First-principles data

NiGaZn2 [P4/mmm, tetragonal] by PBE → density of states within about 0.2 eV of the Fermi energy 0.339 states/eV per atom, ⟨vF⟩ 7.983 10⁵ m/s
calcite-type VBO3 [R-3c] by LDA → density of states within about 0.2 eV of the Fermi energy 0.447 states/eV per atom, near-EF spin polarization 100 %, largest single-site spin moment (m_max) 1.876 Bohr magnetons
ordered Cs0.5Rb0.5 [P4/mmm, tetragonal], (100)-plane biaxial strain: +3%, cell clamped out of plane by PBE → density of states within about 0.2 eV of the Fermi energy 1.001 states/eV per atom, ⟨vF⟩ 4.654 10⁵ m/s, E_strained − E_unstrained 3.323 meV atom⁻¹, ⟨σ∥⟩ (tension positive) 0.155 GPa
ordered In0.25Al0.75 [P-6m2, hexagonal], using the CdAl3 cell parameters by WC (remark: doubtful) → density of states within about 0.2 eV of the Fermi energy 0.415 states/eV per atom, ⟨vF⟩ 11.99 10⁵ m/s
CoCu [Cmmm, orthorhombic] by vdW-DF-C09 → density of states within about 0.2 eV of the Fermi energy 1.044 states/eV per atom, ⟨vF⟩ 3.102 10⁵ m/s, near-EF spin polarization -65.66 %, largest single-site spin moment (m_max) 1.516 Bohr magnetons
hexagonal BaVSe3 [P63/mmc, hexagonal], -3% isotropic strain within the (0001) plane by PBE → density of states within about 0.2 eV of the Fermi energy 0.607 states/eV per atom, near-EF spin polarization 62.84 %, largest single-site spin moment (m_max) 1.269 Bohr magnetons, E_strained − E_unstrained 12.43 meV atom⁻¹, ⟨σ∥⟩ (tension positive) -2.724 GPa
IrSi2 [Fm-3m] by rSCAN → density of states within about 0.2 eV of the Fermi energy 0.327 states/eV per atom, ⟨vF⟩ 8.577 10⁵ m/s
HfNb3N4 [P-6m2, hexagonal], -2.25% isotropic strain within the (10-10) plane by PBE → density of states within about 0.2 eV of the Fermi energy 0.203 states/eV per atom
Hg2AsCl [P3m1, trigonal] by PBE+D3(BJ) → density of states within about 0.2 eV of the Fermi energy 0.172 states/eV per atom
VMoN2 [P-6m2, hexagonal], (0001)-plane biaxial strain: +2%, cell clamped out of plane by PBE → density of states within about 0.2 eV of the Fermi energy 0.597 states/eV per atom, E_strained − E_unstrained 16.38 meV atom⁻¹, ⟨σ∥⟩ (tension positive) 13.68 GPa
CoPtAl2 [P4/mmm, tetragonal] by r2SCAN → density of states within about 0.2 eV of the Fermi energy 0.283 states/eV per atom, ⟨vF⟩ 7.881 10⁵ m/s, near-EF spin polarization 20.12 %, largest single-site spin moment (m_max) 1.030 Bohr magnetons
Mo3Fe3Sn2 [Amm2, orthorhombic] by PBEsol → density of states within about 0.2 eV of the Fermi energy 0.639 states/eV per atom, near-EF spin polarization 1.42 %, largest single-site spin moment (m_max) 2.242 Bohr magnetons
NiSi2 (nickel disilicide) [Fm-3m, cubic] by PBEsol → density of states within about 0.2 eV of the Fermi energy 0.294 states/eV per atom, ⟨vF⟩ 6.709 10⁵ m/s
Ti3Mo3Si4 [Amm2, orthorhombic], using the Ti3Mo3Ga4 cell parameters by PBEsol → density of states within about 0.2 eV of the Fermi energy 0.783 states/eV per atom
InGaSe2Te [Cm, monoclinic] by rev-vdW-DF2 → density of states within about 0.2 eV of the Fermi energy 0.219 states/eV per atom
Mn3Fe3Ge2 [R-3m, rhombohedral] by PBE (remark: doubtful) → density of states within about 0.2 eV of the Fermi energy 0.605 states/eV per atom, near-EF spin polarization 73.91 %, largest single-site spin moment (m_max) 2.568 Bohr magnetons
CoPt2Ni [Cm, monoclinic] by optB88-vdW → density of states within about 0.2 eV of the Fermi energy 1.242 states/eV per atom, ⟨vF⟩ 2.663 10⁵ m/s, near-EF spin polarization -61.31 %, largest single-site spin moment (m_max) 1.869 Bohr magnetons
PdNiGe2 [Pmn21, orthorhombic], +1% strain applied along the [100] axis by r2SCAN → density of states within about 0.2 eV of the Fermi energy 0.245 states/eV per atom
MoAlB MAB phase, at 15 GPa by rev-vdW-DF2 → density of states within about 0.2 eV of the Fermi energy 0.221 states/eV per atom
GdRuNiSi2 [I-4m2, tetragonal], +2.25% strain applied along the [001] axis by r2SCAN → density of states within about 0.2 eV of the Fermi energy 0.417 states/eV per atom, near-EF spin polarization 3.05 %, largest single-site spin moment (m_max) 6.839 Bohr magnetons
ZrTe2 (zirconium(IV) telluride), ultrathin sheet, uniaxial strain of -0.5% parallel to the shortest primitive vector by PBEsol → density of states within about 0.2 eV of the Fermi energy 0.344 states/eV per atom, E_strained − E_unstrained 0.224 meV atom⁻¹, uniaxial stress (tension positive) -0.255 N/m
Ti2NbTa2C5 [R3m] by WC → density of states within about 0.2 eV of the Fermi energy 0.310 states/eV per atom
LaNiSi [I41md, tetragonal], (001)-plane biaxial strain: -3%, cell clamped out of plane by r2SCAN+rVV10 → density of states within about 0.2 eV of the Fermi energy 0.674 states/eV per atom
FeB-type titanium monosilicide, +1% strain applied along the [001] axis by PBEsol → density of states within about 0.2 eV of the Fermi energy 0.322 states/eV per atom